{"formula": "splitting of chemisorbed SiHCH2CHCH2 into adsorbed SiCH2CHCH2 and a hydrogen adatom on Si-terminated CoSi2(111)", "xc": "RPBE//rev-vdW-DF2", "activation barrier from the adsorbed reactant [eV]": 0.74}
{"formula": "the reaction CH3CO* → CH3C* + O* on Ru(0001)", "xc": "r2SCAN+rVV10//rev-vdW-DF2", "remark": "the same calculation in rev-vdW-DF2 missed its lab check", "activation barrier from the adsorbed reactant [eV]": 0.86}
{"formula": "cyclo[C(CCH)CHCH(O)CHCHCH]* → cyclo[C(CC)CHCH(O)CHCHCH]* + H* on Mo(111)", "xc": "rev-vdW-DF2", "remark": "this method missed its lab check", "activation barrier from the adsorbed reactant [eV]": 0.36}
{"formula": "reaction Si2* → 2 Si* on Si-terminated C54-TiSi2(111)", "xc": "RPBE//rev-vdW-DF2", "remark": "the saddle has no imaginary mode on a rigid slab; the surface itself rearranges", "activation barrier from the adsorbed reactant [eV]": 0.52}
{"formula": "loss of one H atom from adsorbed CH3CH to the Ir(211) surface, leaving CH2CH* and H*", "xc": "r2SCAN+rVV10//rev-vdW-DF2", "remark": "the same calculation in rev-vdW-DF2 missed its lab check", "activation barrier from the adsorbed reactant [eV]": 0.14}
{"formula": "surface reaction CH3OH_ads → CH2OH_ads + H_ads on NiSi(111), Ni/Si termination", "xc": "RPBE//rev-vdW-DF2", "activation barrier from the adsorbed reactant [eV]": 1.54, "energy of the transition state relative to the gas-phase reactant [eV]": 1.30}
{"formula": "cyclo[CH2CH2CH2CH2CH2]* → cyclo[CH2CH2CH2CH2CH]* + H* on Rh(111)", "xc": "RPBE//rev-vdW-DF2", "remark": "the reactant is unbound in this method, so this means little", "activation barrier from the adsorbed reactant [eV]": 0.78}
{"formula": "surface reaction CH3N(CH3)CH2CHN(CH3)CH3_ads → CH3N(CH3)CH2CN(CH3)CH3_ads + H_ads on NiAl(110), Al/Ni termination", "xc": "r2SCAN+rVV10//rev-vdW-DF2", "remark": "the same calculation in rev-vdW-DF2 missed its lab check", "activation barrier from the adsorbed reactant [eV]": 0.90}
{"formula": "reaction Cu(iPr-amd)* → Cu(CH3CH(CH2)NC(CH3)NCH(CH3)CH3)* + H* on Al-terminated θ-CuAl2(001) precovered with 15.9 Al per nm²", "case": "1.83 nm² cell, iPr-amd: N,N'-diisopropylacetamidinate", "xc": "RPBE//rev-vdW-DF2", "activation barrier from the adsorbed reactant [eV]": 2.11, "energy of the transition state relative to the gas-phase reactant [eV]": -1.04}
{"formula": "surface reaction CH3CCH3_ads → CH3CCH2_ads + H_ads on TiN(100), N/Ti termination", "xc": "rev-vdW-DF2", "remark": "this method missed its lab check", "activation barrier from the adsorbed reactant [eV]": 1.14}
{"formula": "reaction Sc(CH3C(CH2)CH3)Cp2* → ScCp2* + CH3C(CH2)CH3* on Al/Sc-terminated Al3Sc(111)", "xc": "RPBE//rev-vdW-DF2", "remark": "the path may rise further; only an estimate, as no saddle converged", "activation barrier from the adsorbed reactant [eV]": 0.07}
{"formula": "the reaction cyclo[CH(SiH2)CHCHCHCH]* → cyclo[CH(SiH)CHCHCHCH]* + H* on Si-terminated Mo3Si(110)", "xc": "r2SCAN+rVV10//rev-vdW-DF2", "remark": "the same calculation in rev-vdW-DF2 missed its lab check", "activation barrier from the adsorbed reactant [eV]": 0.33}
{"formula": "reaction Ni(iPr-amd)2* → Ni(iPr-amd)* + iPr-amd* on Si-terminated NiSi2(111)", "case": "iPr-amd: N,N'-diisopropylacetamidinate", "xc": "rev-vdW-DF2", "remark": "this method missed its lab check; the path may rise further; only an estimate, as no saddle converged", "activation barrier from the adsorbed reactant [eV]": 1.77, "energy of the transition state relative to the gas-phase reactant [eV]": -1.37}
{"formula": "reaction Ru(CH3C(CH)C(CH2)CH3)(CO)3* → Ru(CO)3* + CH3C(CH)C(CH2)CH3* on Ru/Si-terminated CsCl-type RuSi(110)", "xc": "rev-vdW-DF2", "remark": "this method missed its lab check; the barrier may be too low, as DFT didn't follow the whole path", "activation barrier from the adsorbed reactant [eV]": 0.42}
{"formula": "the reaction SiH2Cl* → SiH2* + Cl* on Si-terminated hexagonal MoSi2(10-11)", "xc": "optB88-vdW//rev-vdW-DF2", "remark": "the same calculation in rev-vdW-DF2 missed its lab check; a pose with a barely broken bond is lower; the path may rise further; only an estimate, as no saddle converged", "activation barrier from the adsorbed reactant [eV]": 0.02}
{"formula": "the reaction SiH3SiH2* → SiH3* + SiH2* on Cu(111)", "xc": "rev-vdW-DF2", "remark": "this method missed its lab check", "activation barrier from the adsorbed reactant [eV]": 0.17}
{"formula": "Ir(CH3C(O)CHC(CH2)O)(CO)2* → Ir(CO)2* + CH3C(O)CHC(CH2)O* on the Al/Ir-terminated IrAl(110) surface", "xc": "rev-vdW-DF2", "remark": "this method missed its lab check", "activation barrier from the adsorbed reactant [eV]": 1.03}
{"formula": "the reaction CH2NH* → CHNH* + H* on Ni-terminated δ-Ni2Si(100) (axes b < a < c)", "xc": "r2SCAN+rVV10//rev-vdW-DF2", "remark": "the same calculation in rev-vdW-DF2 missed its lab check", "activation barrier from the adsorbed reactant [eV]": 0.50, "energy of the transition state relative to the gas-phase reactant [eV]": -1.31}